Calculated properties

amorphous InGaZnO₄ cooled from the melt at 270 K/ps, O atom (bonded to 2 In and 1 Ga; 3.15 Å from the defect) at an O vacancy (charge 0; the missing O was bonded to 2 In, 1 Ga and 1 Zn; nearest metals Zn at 1.8 Å, In at 1.9 Å, In at 2.7 Å, Ga at 3.3 Å and Ga at 3.5 Å) | LAK on r2SCAN geometries (remark: such values missed their lab check; a learned potential made the glass; includes a lasting rearrangement of the glass) | ¹⁷O quadrupolar coupling constant C_Q: 5.11 MHz